| compound | space group | case | theory | remark | result |
|---|---|---|---|---|---|
| otherwise hydrogen-covered silicon (110) face | - | band of the Si-H stretch of SiH bonded to three Si (2 modes per cell) at the reacting site before the step Si2H6(g) → SiH3* + SiH3* (at two bonded surface atoms (bare Ge and bare Ge)), 1.3 nm² cell | r2SCAN+rVV10 | not checked against measurements; this method's intensities are noisy on Si and Ge, and weak ones by twofold or more | infrared intensity I⊥ (per cell, field perpendicular to the surface plane) 20 km/mol |
| non-crystalline In-Zn oxide of metal composition In:Zn = 5:1 | - | O atom (bonded to 1 In and 3 Zn; 3.57 Å from the defect) at an O vacancy holding one H (charge +1; as H on metal; the missing O was bonded to 1 In and 2 Zn; nearest metals In at 1.8 Å, Zn at 2.1 Å, Zn at 2.7 Å, In at 3.6 Å and In at 3.6 Å) | HSE06 on r2SCAN geometries | such values missed their lab check; a learned potential made the glass | oxygen-17 quadrupolar coupling C_Q -2.94 MHz |
| interstitial Mo atom in porous organosilicate glass (SiCOH) with two methyls per three Si atoms | - | charge 0, mean over cells' lowest sites | r²SCAN | not checked against measurements; the glass is a bond-switching model | E_sol vs. bulk Mo 4.69 eV; incorporation energy relative to an isolated Mo atom -0.92 eV |
| clean (110) surface of tungsten | - | reaction HfCl4 → HfCl3* + Cl* at a full inhibitor layer of butanethiol (bound by BuSH → C4H9* + S* + ½ H2; 2.7 per nm²), less one molecule per cell,, 1.48 nm² cell | rev-vdW-DF2//r2SCAN+rVV10 | not checked against measurements; an unconfirmed saddle | transition-state energy referenced to the reactants at infinite separation -2.04 eV; shift of the transition-state energy by the inhibitor, inhibited less uninhibited surface, each at its best site 0.58 eV |
| rhombohedral LaAlO3 | - | F_i migration, path: the lowest for long-range travel, charge -1 | r²SCAN | rough, as the host's stress is far from linear; a rival form or path lies close; depends on the cell's size; not checked against measurements | migration barrier at a hydrostatic volumetric strain of -1.5% 0.834 eV; migration barrier at a hydrostatic volumetric strain of +1.5% 0.621 eV |
| gas-phase reaction Ru(EtCp)2 + SiH(NH2)3 → RuH(EtCp) + Si(NH2)3(cyclo[C(CH2CH3)CHCHCHCH]) | - | second reactant: a molecular model of a hydride on nitride; surface modeled: silicon nitride | ωB97M-V//ωB97X-D3(BJ) | not checked against measurements | ΔHr(T = 298 K) 353.8 kJ/mol; Gibbs free energy of the products relative to the reactants at 100 °C and 1 bar 336.5 kJ/mol; Gibbs free energy of the products relative to the reactants at 200 °C and 1 bar 331.8 kJ/mol; Gibbs free energy of the products relative to the reactants at 300 °C and 1 bar 327.0 kJ/mol; Gibbs free energy of the products relative to the reactants at 400 °C and 1 bar 322.2 kJ/mol |
| the gas-phase ion-pair formation e⁻ + TiOBr2 → TiBr2⁺ + O⁻ + e⁻ | - | - | ωB97M-V//ωB97X-D3(BJ) | not checked against measurements; unsure, as CCSD(T) disagrees | 0 K thermochemical threshold energy 12.86 eV |
| amorphous In-Ga-Zn oxide (In:Ga:Zn = 1:1:2) | - | Ga atom (bonded to 4 O; 3.59 Å from the defect) at an O vacancy holding one H (charge +1; as H on metal; the missing O was bonded to 2 In and 2 Zn; nearest metals Zn at 1.9 Å, In at 2.1 Å, In at 2.5 Å, Zn at 3.0 Å and Ga at 3.4 Å) | r²SCAN | not checked against measurements; a learned potential made the glass; without the cell's charged background, about 0.2 eV higher per unit of positive charge; with the core hole its sign may differ | Ga 1s binding energy shift without final-state effects, relative to the Ga average in the defect-free film -0.43 eV; initial-state Ga 1s core-level binding energy shift relative to the same atom in the defect-free structure 0.03 eV |
| Ni(tmeda)Cl adsorbed on Ni(111) | - | tmeda: tetramethylethylenediamine | rev-vdW-DF2 | some starts fell apart, so it may be short-lived | net charge of the adsorbed species by Bader analysis 0.12 e; adsorption-induced work function shift Δφ for a surface area of 1.32 nm² per adsorbate -1.54 eV; highest harmonic vibrational frequency of the adsorbate 3051 cm-1 |
| In-Ga-Zn oxide (amorphous, 1:4:1 metal atomic ratio) | - | Ga atom (bonded to 5 O at 1.91 to 2.12 Å), defect-free, quenched sample 2 | r2SCAN with semicore states | such values missed their lab check; a learned potential made the glass | ⁷¹Ga C_Q 8.7 MHz |
| TaN | P-6m2 | free-standing 0.72 nm thick (0001) film, 5 atomic layers, both faces Ta-terminated, 300 K, current along [11-20] | r²SCAN | not checked against measurements; magnetic here, unlike the bulk, perhaps spuriously; functionals differ widely on its moments; another spin state competes | ballistic conductance per unit width G/W 6.12 G₀/nm; ballistic conductance per unit area 0.657 ×10¹⁵ S/m²; ballistic conductance per unit area relative to bulk 18.4; conductivity relative to bulk at the same constant relaxation time 18.2; majority-spin fraction of the ballistic conductance 20 % |
| Mo(110)-(2×1)-O (θ = 1/2, 3-fold hollow sites) | - | C atom (bonded to H and 2 C; C-C 1.39 to 1.46 Å) of intact adsorbed MgCp2, coverage 0.89 per nm² | r2SCAN on r2SCAN+rVV10 geometries | partly dissociated, with a bond stretched by over 18% | ground-state Bader charge of C -0.17 e; Bader charge of C with the core hole (hole charge included) -1.25 e; core-hole-induced increase in the adsorbate's Bader electron count (overestimates CT) 0.67 |
| magnesium-doped TiO2 anatase (1 Mg in place of titanium and 1 vacant oxygen site in 16 formula units) | - | lowest arrangement found, stress-free, space group Pm, the ideal anatase cell's axes a ≤ b | PBEsol on r2SCAN+rVV10 geometries | not checked against measurements | average titanium Born charge along a 6.40 e; average Born effective charge of Ti along the b axis 6.01 e; mean titanium Born dynamical charge along c 5.57 e; average magnesium Born charge along a 2.43 e; average Born effective charge of Mg along the b axis 2.00 e; mean magnesium Born dynamical charge along c 2.48 e |
| cubic In2O3 | - | substitutional Ni impurity at the In site, charge +1, on the In site with 6 O at 2.18 Å, atom: In with 6 O at 2.11 to 2.23 Å, 3.8 Å from the defect | r2SCAN ΔSCF | such values missed their lab check, which had only other elements | In 3d XPS chemical shift vs. the equivalent site in the defect-free crystal 0.34 eV; In 3d XPS chemical shift vs. the mean of all indium sites in the defect-free crystal 0.35 eV; initial-state contribution to the In 3d core-level shift relative to the same site in the perfect crystal 0.40 eV; final-state term of the In 3d CLS (referenced to the equivalent site in the defect-free bulk) -0.06 eV |
| rupture of the Si–O bond of the HSQ model compound SiH2(OSiH3)–OSiH3 by the combined action of HF and H3O⁺ in aqueous media | - | 3 further explicit waters, etchant at 1 mol/L, its parts already together, associative path | r2SCAN-D4/SMD//B3LYP-D4 | this method missed its lab check; in ωB97M-V/SMD it lies below a neighboring minimum, so is no barrier from that side | Gibbs free energy of TS2 (2 H transfers) relative to the separated reactants at 25 °C 52.4 kJ/mol |
| α-cristobalite SiO2(101) surface with 4.9 single silanol groups per nm² | - | N atom (in C4H11N2, which has no bond to the surface; bonded to H and 2 C; donating an H bond to O; N-C 1.32 to 1.46 Å) of reacted N,N'-dimethylacetamidine (turned into C4H11N2 (with H from the slab, with no bond to the surface)), coverage 0.61 per nm² | r2SCAN on r2SCAN+rVV10 geometries | other products may be lower | ground-state Bader charge of N -1.36 e; Bader charge of N with the core hole (hole charge included) -1.28 e; core-hole-induced increase in the adsorbate's Bader electron count (overestimates CT) 0.11 |
| F⁻ formation from gaseous TiF4(CO) by electron-induced ion-pair dissociation, leaving TiF3(CO)⁺ | - | - | ωB97M-V//ωB97X-D3(BJ) | not checked against measurements | 0 K thermochemical threshold energy 10.37 eV |
| gas-phase dissociative ionization e⁻ + BMe2Cl → BMe2 + Cl⁺ + 2 e⁻ | - | - | CCSD(T)//ωB97X-D3(BJ) | not checked against measurements | 0 K thermochemical threshold energy 18.23 eV |
| substitutional N on the O site in amorphous Ga-Zn-O (Ga:Zn = 1:5) | - | at an O site originally bonded to Zn at 1.82 Å, Zn at 2.05 Å, Zn at 2.12 Å, Zn at 2.18 Å | HSE06 (relaxed in HSE06) | a learned potential made the glass; not checked against measurements, and a related check on crystals missed; one site in one model | charge-state transition level (+/0) under the CBM 1.58 eV; charge-state transition level (0/−) under the CBM 1.01 eV; charge-state transition level (+/−) referenced to the VBM 1.22 eV; charge-state transition level (+/0) referenced to the VBM 0.94 eV; charge-state transition level (0/−) referenced to the VBM 1.51 eV |
| H_i near the a-HfO2/a-In2O3 interface | - | 6.8 Å into the amorphous In2O3 from interface 2, bonded to 1 O at charge +1, bonded to 2 In at charge -1, Fermi level at the VBM of amorphous In2O3, against H2 molecules | HSE06 | one site in one model; not converged with the cell's size; not checked against measurements | formation energy (q = 0) 2.48 eV |
| non-crystalline silicon oxycarbide containing 9 atom % C but no H (simulation cell Si42C10O64) | - | one NH3 molecule, at one cell's bottleneck, in a ring of 9 Si, 2 C and 7 O atoms, centred 1.71 Å from the nearest atom of the undisturbed glass, closest contact N to Si 1.90 Å, at the transition state | r2SCAN+rVV10 | the glass is a bond-switching model; for the intact gas, which may also react with the glass | highest harmonic eigenfrequency of the guest with the glass immobilised 3470 cm-1; 2nd highest harmonic frequency of the guest (host atoms fixed) 3430 cm-1; 3rd highest harmonic vibrational wavenumber of the guest in the rigid glass 3350 cm-1; harmonic wavenumber ν̃ of the 4th highest guest mode in a rigid glass matrix 1640 cm-1; harmonic wavenumber ν̃ of the 5th highest guest mode in a rigid glass matrix 1620 cm-1; harmonic wavenumber ν̃ of the 6th highest guest mode in a rigid glass matrix 1400 cm-1 |
| bare Si0.5Ge0.5(100), with buckled dimers (p(2×2)) | - | C atom (in C4H12NSi; bonded to 3 H and Si; one of 2 alike) of reacted SiMe2(NMe2)2 (split into C4H12NSi (on Ge and Si) and C2H6N (on Si)), coverage 0.82 per nm² | HSE06 ΔSCF on r2SCAN+rVV10 geometries | not checked against measurements; one random arrangement of the alloy; other products may be lower | C 1s binding energy shift relative to C bonded to 3 H and one Si in gas-phase SiMe2(NMe2)2 0.12 eV |
| cyclo[C(CHC)CHCHCHCH] adsorbed on Rh(111) precovered with 3.0 I per nm² | - | 1.01 nm² cell | r2SCAN+rVV10//rev-vdW-DF2 | the same calculation in rev-vdW-DF2 missed its lab check on clean surfaces; the slab's lower magnetic state isn't used | formation energy referenced to gas-phase CH4 and H2 7.20 eV; change in adsorption energy relative to the clean surface (positive = weaker binding) 0.47 eV |
| amorphous HfO2 sandwiched between TaN(001) electrodes | - | model's 16 Ta atoms bonded to five N and one O in the electrode in a stack | PBEsol on r2SCAN geometries | atoms' shifts narrowly missed their lab check; one small model of the interface | mean initial-state Ta 4f binding energy shift relative to the electrode-interior average 0.03 eV; lowest Ta 4f binding energy shift in the initial-state approximation, relative to the average binding energy in the electrode interior -0.20 eV; maximum initial-state Ta 4f core-level shift relative to the mean line inside the electrode 0.25 eV |
| hexagonal Ru | P6_3/mmc | under a constant hydrostatic pressure of 8 GPa, in tension along [2-1-10], other stresses relaxed, stress and strain counted from the hydrostatic state | r²SCAN | - | enthalpy per atom at 13.8% tensile strain relative to zero strain 257.9 meV atom⁻¹; enthalpy per atom at 15% tensile strain relative to zero strain 288.5 meV atom⁻¹ |
| CrB-type HfAl | - | - | PBEsol + Boltzmann transport | the same calculation in r2SCAN missed its lab check | a-axis phonon-limited resistivity at 373 K 20.8 μΩ·cm; b-axis phonon-limited resistivity at 373 K 61.9 μΩ·cm; electron-phonon resistivity at 373 K along [001] 49.6 μΩ·cm; phonon-limited electrical resistivity at 373 K, averaged over directions 35.5 μΩ·cm |
| Se-substituted ZnO (P63mc, O-site dopant fraction 1.39%, dopant density 5.9×10²⁰ cm⁻³) | - | periodic array of neutral dopants, at the undoped r2SCAN lattice, no spin-orbit coupling | r²SCAN | not checked against measurements | impurity potential seen by electrons 0.54 eV from EC at a crystal momentum transfer of 0.40 Å⁻¹ (rms matrix element × V_cell) 46 eV Å³ |
| gaseous ZrEtCl2⁻ | - | singlet, rearranged, anion of: dichloro(ethyl)zirconium | ωB97X-D3(BJ) | a ground state's spin is unsure | shortest zirconium–carbon distance 2.234 Å; shortest zirconium–chlorine distance 2.420 Å |
| cubic C | Fd-3m | (111) coherent twin boundary, repeated every 35 Å | HSE06 on r2SCAN geometries | not checked against measurements | theoretical band gap of the unfaulted crystal 5.296 eV |
| slab model of the antipolar orthorhombic Pbca HfO2 (100) surface (free-standing, 6 cation layers) | - | indexed on a 10.0 × 5.2 × 5.0 Å cell, at -1.5% biaxial strain, bare | HSE06 on r2SCAN+rVV10 geometries | this method missed its lab check; the k-mesh can miss a band edge | ionisation energy from the bulk band edge (face with the higher vacuum level) 8.95 eV; IP (bulk VBM, lower-vacuum-level side) 8.60 eV |
| a-InGaZnO4 at a low density of 5.24 g/cm³ | - | nearest metal to an H on metal at interstitial H (charge -1) | r2SCAN ΔSCF | not checked against measurements; a learned potential made the glass; some sites include a lasting rearrangement of the glass; most sites probably have a lower form | 1σ width of the In 3d core-level shift (CLS) distribution for the 10 sites where that species is In 0.31 eV |
| gaseous NbBr | - | name: niobium monobromide | PBE0-D3(BJ)//ωB97X-D3(BJ) | not checked against measurements | VIE 7.29 eV; IE_ad 7.18 eV; VEA 1.10 eV |